Simulation summary

At the r2SCAN molecular dynamics level, the recoil ejection of OH from the surface of rearranged form of bare monoclinic HfO2(001), then modified (added HCl: 0.9 per nm²) (whole OH group kicked along the outward surface normal, 2 O–Hf bonds to the surface, group's O atom 0.94 Å below the topmost atom, 1.06 nm² cell, 0 K) (remark: not checked against measurements) shows an outward kinetic energy left to the OH once it has escaped (estimated after a recoil of 7.646 eV) of 0.15 eV and an outward kinetic energy left to the OH once it has escaped (estimated after a recoil of 9.163 eV) of 2.04 eV.